Calculated properties

We ran DD-PBE0 on HSE06 geometries on vanadium at an interstitial site in c-Si (charge +1, spin 2, about D2d symmetry, nucleus: V with 10 Si at 2.47 to 2.75 Å, part of the defect and with the most spin) (remark: transition-metal guests' couplings missed their lab check; the ground state is unsure; the orbital term is left out, and may be large) and found that its A_iso(⁵¹V) is -47.1 MHz and its axial anisotropy (A_∥ − A_iso)/2 of the ⁵¹V hyperfine tensor is -9.60 MHz.